DFT results

| Formula | Space group | System | Method | Remark | Result |
|---|---|---|---|---|---|
| V2Mo2C3 | C2/m | - | r²SCAN | - | bulk modulus B0 254 GPa |
| Fe4Co3Pt | Im-3m | - | r²SCAN | - | volume per atom 12.2 Å3/atom |
| PbO | I41/a | (101) surface | r²SCAN | on (101), next to O and Pb | DFT-r2SCAN energy of side-by-side H2 dissociation products -0.95 eV |
| KNaLa4Ge2Te3 | P3m1 | - | r²SCAN | - | magnetic moment per atom 0.00 μB/atom |
| CsHf8Ta8C8P4Se8 | P-6m2 | - | r²SCAN | - | magnetic moment per atom 0.00 μB/atom |
| Sr3AlN3 | P6_3/m | - | r2SCAN+rVV10 | - | bulk modulus B0 68 GPa |
| Cs2Pb2O3 (210) | I2_13 | - | the study of a molecule's splitting in DFT (r2SCAN, on a path from the gas that only a learned potential relaxed) | on (210) | r²SCAN barrier height Eb for dissociative chemisorption of gaseous H2 0 eV |
| MgTaNb2 | Cmme | - | r²SCAN | - | magnetic moment per atom 0.00 μB/atom |
| Ti3GeN2 | P63/mmc | - | r²SCAN | - | magnetic moment per atom 0.00 μB/atom |
| Ac2O2Te (103) | I4/mmm | - | r2SCAN+rVV10 | - | E_vac − E_VBM 3.65 eV |
| ScNiB2 | Cmcm | (131) surface, no spin | r²SCAN | - | work function φ 4.15 eV |
| Mg6Sc2O9 | P-31m | - | HSE06 | - | calculated smallest direct band-gap energy Eg,dir 6.28 eV |